DFT results

1. Mo(110)-(2×1) with 0.5 ML of O in threefold hollow sites, surface Mo atom (bonded to O and 10 Mo, and to N of the adsorbate; 1.0 Å below the adsorbate-free surface's top heavy atom) beside intact adsorbed SiMe2(NMe2)2, adsorbed at a surface density of 0.89 × 10¹⁴ per cm²: PBEsol ΔSCF on r²SCAN+rVV10 geometries (remark: its lab check passed, but had no case like this) molybdenum 3d5/2 electron binding energy below the Fermi level after calibration against a single experimental peak 228.06 eV, molybdenum 3d5/2 core-electron binding energy shift (ΔCEBE) from the same level in the substrate 0.16 eV